Calculated properties

(01-13)-oriented CuBiTe2 surface (space group No. 156)
functional: r2SCAN+rVV10
surface energy σ: 0.36 J/m^2

(21-30)-oriented SnTi2 surface (space group No. 194)
functional: r2SCAN+rVV10
surface energy σ: 1.78 J/m^2

(110)-oriented SnMg surface (space group No. 123)
functional: r2SCAN meta-GGA
surface energy σ: 0.50 J/m^2

(111)-oriented TiZr3O8 surface (space group No. 1)
functional: r2SCAN meta-GGA
surface energy σ: 1.26 J/m^2